DFT results

formula, case, method, remark, deformation energy of the surface [eV], molecular deformation energy on adsorption [eV], interaction energy between the distorted adsorbate and distorted surface [eV], "ΔE_c,nl on adsorption (nonlocal dispersion term) [eV]"
"Si(OEt)4 adsorbed on fluorinated bixbyite In2O3(111), with 3.4 bridging F per nm²", "coverage 0.56 per nm², intact", r2SCAN+rVV10, a bond of the surface opens, 0.64, 2.76, -5.68, -0.86